Computed values

Rhodium at the silicon position (Rh_{Si}) in β-molybdenum disilicide (site fraction 1/18) was studied in r²SCAN, where its cell parameter a equals 4.646 Å, its cell length c equals 6.494 Å, its mean distance between the dopant and its 10 nearest neighbours equals 2.616 Å and its per-atom volume change ΔV/V0 equals 1.355 %.
Silver at the niobium position (Ag_{Nb}) in L12 NbRu3 (site fraction 1/8) was studied in r²SCAN, where its cell parameter a equals 3.870 Å, its mean distance between the dopant and its 12 nearest neighbours equals 2.725 Å and its per-atom volume change ΔV/V0 equals -0.121 %.